Simulation summary

Compound & Space group & Case & Method & Remark & Result & measured \\
\hline
GaInPSb & P3m1 & - & GGA-PBEsol & - & computed VBM–CBM gap 0.0 eV & - \\
Bi$_2$Se$_3$ & Pnma & (010) surface plane, film thickness 8.2 Å & PET-OMat-S (machine-learned potential) & - & E$_{surf}$ 0.2 J/m² & - \\
Sc$_6$Al$_3$GaN$_{10}$ & Amm2 & - & r²SCAN & - & formation energy per atom -1.6 eV per atom & - \\
CdCl$_2$ & P-4m2 & 2D sheet, 4L & r²SCAN+D3(BJ) & - & ionization energy 8.2 eV & - \\
Zr$_3$O & P6$_3$22 & - & GGA-PBE & doubtful: it includes the strain energy of another functional's geometry & formation energy per atom -1.4 eV per atom & - \\
Mo$_4$S$_2$Se$_3$Te$_3$ & P3m1 & neutral Te vacancy (V$_{\mathrm{Te}}$) (site 2 of 3), supercell of 36 atoms & HSE & - & computed widest gap in the density of states around E$_F$ 0.281 eV; computed HOMO-LUMO energy gap ΔE$_{HL}$ 0.281 eV & - \\
BaZrO$_3$ & Imma & - & GGA-PBE & - & D$_{calc}$ 6.085 g/cm³; a 5.976 Å; unit-cell edge length b 8.446 Å; lattice constant c 5.981 Å & BaZrO3 (Pm-3m): density = 6.26 g/cm³ (pycnometry) \\
HfSnS$_4$ & Imma & (110) surface plane, film thickness 7.7 Å & HSE06@PBE & - & ionization energy 6.7 eV & - \\